Calculated properties

With r²SCAN+U, we obtain for MnMgAs2O7 in P21/c a ΔHf of -1.95 eV/atom. With r²SCAN, we obtain for Ga5Ba2Ge3 in P-4m2 a ΔHf of -0.41 eV/atom. With r²SCAN, we obtain for CrCu2Na2S4 in Cm a ΔHf of -0.85 eV/atom. Calculations on In4Mg7Ca3 in C2/m with r²SCAN yield a ΔHf of -0.30 eV/atom. Calculations on Fe2Am2O3Se2 in I4/mmm with r²SCAN yield a ΔHf of -1.95 eV/atom. Calculations on Au6BaSb2 in P4/mmm with r²SCAN yield a ΔHf of -0.31 eV/atom. With r²SCAN, we obtain for Pt9FeY2 in P4/mmm a ΔHf of -0.79 eV/atom. Calculations on NiI3 in C2/m with r²SCAN+U+rVV10 yield a ΔHf of -0.10 eV/atom. With r²SCAN, we obtain for TlLiNa2F6 in P21/c a ΔHf of -2.63 eV/atom. With r²SCAN, we obtain for AlZn8Mg3 in R3m a ΔHf of -0.08 eV/atom. Calculations on Pt2NiCo in Pmmm with r²SCAN yield a ΔHf of -0.14 eV/atom. Calculations on UIn2KBr8 in P2/m with r²SCAN+rVV10 yield a ΔHf of -1.26 eV/atom.